Calculated properties

Ga1 N1, Mn–Sn complex (Mn_{Ga}–Sn_{Ga}), total magnetization (μB): 3 for q = +2, 4 for q = +1
functional: HSE06
remark: the pair isn't bound at some charges; such energies were too low in their lab check
Eem^vert (e⁻ capture, initial q = +2): 2.06 eV
E_abs for hole photoemission to the valence band from q = +2 (vertical): 1.16 eV